Computed values

AgAl5BaNi (space group C2/m, no. 12) (-0.75% uniaxial strain along [010]) was studied in PBEsol, where its near-Fermi-level density of states (DOS, window half-width ≈ 0.4 eV) equals 0.325 states/eV per atom, its strain energy per atom equals 0.418 meV per atom and its uniaxial stress (tension positive) equals -0.863 GPa.

spinel MgO4Ti2 was studied in LAK, where its near-Fermi-level density of states (DOS, window half-width ≈ 0.4 eV) equals 0.595 states/eV per atom.

C8HfSi3W4 (space group P3m1, no. 156) was studied in SCAN, where its near-Fermi-level density of states (DOS, window half-width ≈ 0.4 eV) equals 0.402 states/eV per atom.

Co6Mg3Al2Si (space group Immm) (at 1.5 GPa) was studied in r²SCAN-L, where its near-Fermi-level density of states (DOS, window half-width ≈ 0.4 eV) equals 0.497 states/eV per atom.

Tl2BiO5 (space group C2/c) (-2.25% uniaxial strain along [100], other dimensions held) was studied in PBEsol, where its near-Fermi-level density of states (DOS, window half-width ≈ 0.4 eV) equals 0.205 states/eV per atom, its strain energy per atom equals 4.006 meV per atom and its uniaxial stress (tension positive) equals -3.310 GPa.

Within r2SCAN, Fe3Sn4 (space group C2/m, no. 12) (at 4.5 GPa) is found to have a near-Fermi-level density of states (DOS, window half-width ≈ 0.4 eV) of 0.464 states/eV per atom and a highest spin magnetic moment among all atomic sites of 2.580 Bohr magnetons.

Within r2SCAN, CoCu4PdZn6 (space group I4/mmm, no. 139) is found to have a near-Fermi-level density of states (DOS, window half-width ≈ 0.4 eV) of 0.331 states/eV per atom.

Co3Mn2Pt3ReV3 (space group P-1, no. 2) (+1.5% biaxial strain in the (100) plane) was studied in r2SCAN (remark: doubtful), where its near-Fermi-level density of states (DOS, window half-width ≈ 0.4 eV) equals 0.715 states/eV per atom, its spin polarization ratio near the Fermi energy equals -40.19 %, its highest spin magnetic moment among all atomic sites equals 3.619 Bohr magnetons, its strain energy per atom equals 6.896 meV per atom and its average in-plane stress (tensile positive) equals 5.221 GPa.

Within LDA, C2GaMo3 (space group P63/mmc, no. 194) is found to have a near-Fermi-level density of states (DOS, window half-width ≈ 0.4 eV) of 0.670 states/eV per atom.

CoIrTi2 (space group R-3m, no. 166) was studied in vdW-DF, where its near-Fermi-level density of states (DOS, window half-width ≈ 0.4 eV) equals 0.855 states/eV per atom and its highest spin magnetic moment among all atomic sites equals 1.086 Bohr magnetons.

Within r2SCAN, BMn2 (space group Fddd, no. 70) (-1.5% biaxial strain in the (100) plane) is found to have a near-Fermi-level density of states (DOS, window half-width ≈ 0.4 eV) of 0.891 states/eV per atom, a strain energy per atom of 8.892 meV per atom and an average in-plane stress (tensile positive) of -11.34 GPa.

Co2Mn2TiZr (space group C2221, no. 20) was studied in r2SCAN (remark: doubtful), where its near-Fermi-level density of states (DOS, window half-width ≈ 0.4 eV) equals 0.804 states/eV per atom, its spin polarization ratio near the Fermi energy equals -17.66 % and its highest spin magnetic moment among all atomic sites equals 2.559 Bohr magnetons.

AuO3Se (space group P21/m, no. 11) was studied in r2SCAN, where its near-Fermi-level density of states (DOS, window half-width ≈ 0.4 eV) equals 0.341 states/eV per atom.

AlIr2Zn (space group Fm-3m, no. 225) was studied in WC (remark: doubtful), where its near-Fermi-level density of states (DOS, window half-width ≈ 0.4 eV) equals 0.276 states/eV per atom.

Pt2Pd8MgInGe2 (space group I4/mmm) was studied in r2SCAN, where its near-Fermi-level density of states (DOS, window half-width ≈ 0.4 eV) equals 0.575 states/eV per atom.

NbSi (space group F-43m, no. 216) was studied in optB88-vdW, where its near-Fermi-level density of states (DOS, window half-width ≈ 0.4 eV) equals 1.040 states/eV per atom.